Formula, Symmetry, System, Functional, Remark, E_form [eV atom⁻¹]
HfPo, "P6_3/mmc, #194", -, r2SCAN+SOC, doubtful: it includes the strain energy of another functional's geometry, -0.05
SrPdIn2Ga2, "Cmc2_1, #36", -, LDA, -, -0.51
Ti2IrGe2, "C2/m, #12", -, PBEsol, -, -0.63
Ca6CuPtAu, "P312, #149", -, PBEsol, -, -0.37
BeHg3Te3S, Pm, -, mBEEF, -, -0.25
Zr2TaSe6, C2/m, "sheet, 1 layer", rVV10, -, -0.99
VFe2Pt6, "Fmmm, #69", -, r2SCAN, doubtful, -0.43
InAl3As3Sb, "P3m1, #156", -, PBEsol, -, -0.26
La2Ru2Al, "Immm, #71", -, rev-vdW-DF2, doubtful: it includes the strain energy of another functional's geometry, -0.32
NbVS5, P21/m, -, LDA, doubtful: it includes the strain energy of another functional's geometry, -1.11
Ta2WGe6, "C222, #21", -, HSE06, doubtful: it includes the strain energy of another functional's geometry, -0.14
VNiGa, I4mm, -, TM, doubtful: it includes the strain energy of another functional's geometry, -0.34
Co3SiGe3, "Cm, #8", -, SevenNet-0 (machine-learned potential), -, -0.32
Sr2CdBiSb, Cmc21, -, r2SCAN, -, -0.96
WSiGe, "P3_212, #153", -, PBEsol, -, -0.13
Ag5Cu4, "Fmmm, #69", -, r2SCAN, -, 0.04
Li12Ta3BiO16, "R3m, #160", -, r2SCAN, -, -2.44
Ag3AsS4, I-42m, -, r2SCAN, -, -0.16
Pd5AgSn3, "P6_3/mcm, #193", -, r2SCAN, -, -0.45
In2SnBi2, "C2/m, #12", -, BEEF-vdW, doubtful: it includes the strain energy of another functional's geometry, 0.07
LaScCu2Ni2, "P-3m1, #164", -, vdW-DF-cx, doubtful: it includes the strain energy of another functional's geometry, -0.24
ordered K2.5Li0.5Sb, "R-3m, #166", -, HSE06, -, -0.49
AuNiSb, "F-43m, #216", -, r2SCAN+rVV10, -, -0.06
Lu4In2C3At6, "C2/m, #12", -, rev-vdW-DF2, -, -0.52